Computed values

Within r²SCAN+rVV10 shifted to the HSE06 gap, UTe4Br5 (space group No. 2) is found to have a long-wavelength refractive index of 2.49, an electronic part of the relative permittivity (ε_el) of 6.18, a real part of the complex refractive index at 589 nm of 2.83, a Δn(λ → ∞) of 0.254, a birefringence Δn at 589 nm of 0.490 and a photon energy at which the direct absorption coefficient reaches 1 μm⁻¹ of 2.05 eV.